Simulation summary

Q: What does B3LYP-D4/C-PCM give for the third transition state in the aqueous cleavage of the Si-N bond of SiF3-NHSiH3 (a cluster model of silicon nitride) by HF2⁻ with NH4⁺ (3 further explicit waters, etchant at 1 mol/L, its parts already together, associative path; at this point: Si-F forms)?
A: The Si(central)–N(leaving) bond length is 1.855 angstrom, the imaginary frequency magnitude is 88 cm⁻¹, the incipient Si–F bond length is 2.872 angstrom and the ∠(incoming group···central atom–leaving group) is 63 degrees.

Q: What does ωB97M-V without VV10//ωB97X-D3(BJ) give for gaseous AsF5 (name: arsenic pentafluoride) (remark: not checked against measurements)?
A: The mean static electronic polarizability volume α′ is 4.70 Å3.

Q: What does PBEsol ΔSCF on r²SCAN+rVV10 geometries give for a Zr atom (in C11H24N3Zr; bonded to 3 N and 5 C, and to O of the surface) of reacted ZrCp(NMe2)3 (turned into C11H24N3Zr (with H from the slab, on O)) on OH/H-terminated Si(100)-(2×1) (one of each per dimer, all OH on the same side of the dimer row) (coverage 0.85 per nm²) (remark: its lab check passed, but had no case like this; its calibration, in a metal, may not carry over; other products may be lower; less sure, as electrons probably drifted into a level that the hole pulls down; less sure for a transition metal in a compound)?
A: The Zr 3d5/2 binding energy (referenced to the vacuum level of the adsorbate-free surface, calibrated to one measured line) is 185.09 eV.

Task: estimate the transition-state theory on optB88-vdW//r²SCAN+rVV10 result for the reaction Ru(tmm)(CO)3 → Ru(tmm)(CO)2* + CO (Ru(tmm)(CO)3 = tricarbonyl(trimethylenemethane)ruthenium) on amorphous Si$_3$N$_4$ with 4.3 × 10¹⁴ F/cm² and 4.3 × 10¹⁴ NH/cm² (1.16 nm² cell, gas at 10 Pa) (remark: not checked against measurements; its edge-sharing tetrahedra may be unusually reactive; one patch of a glass that a learned potential made; the slab has a lower form; with estimated vibrations).
Answer: activation energy from the local Arrhenius slope for gaseous product desorption at 250 °C 0.19 eV and 250 °C desorption rate constant of the gaseous product, as log10(k/s⁻¹) 11.5